transition-state theory on RPBE gives an isolated Cu adatom on a monolayer of Ru grown pseudomorphically on Cu(111) (remark: not checked against measurements; the adatom is metastable, as it's lower once it enters or rearranges the surface; the adatom is partly embedded, or the surface buckles under it; the program warned about an electronic state; the added element's arrangement is assumed; the prefactor is assumed, and may be tenfold off) a rate per path of hopping in the easiest direction (25 °C) of 3.5e+10 s⁻¹ and a rate per path of hopping in the easiest direction (100 °C) of 1.2e+11 s⁻¹.

transition-state theory on RPBE with PBEsol's prefactor predicts that one Ru adatom on Ru(0001) with substitutional Mg at x = 0.25 in the first atomic layer (remark: not checked against measurements; the added element's arrangement is assumed) has a rate per path of hopping in the easiest direction (25 °C) of 4.3e-17 s⁻¹, a rate per path of hopping in the easiest direction (100 °C) of 2.9e-11 s⁻¹, a rate per path of hopping in the easiest direction (250 °C) of 0.00013 s⁻¹ and a rate per path of hopping in the easiest direction (400 °C) of 0.61 s⁻¹.